First-principles data

Formula & Symmetry & Functional & Curie Weiss temperature [K] \\
\hline
Ba1 F6 Mn1 Sn1 & P3 & r2SCAN+U & -2.0 \\
Ba4Co3NbO12 & P1 & r²SCAN & 14 \\
Mn1 Se5 Sn4 & I4 & r2SCAN+rVV10 & -75 \\
Fe1 Li1 N1 & Pnma & r²SCAN & -1600 \\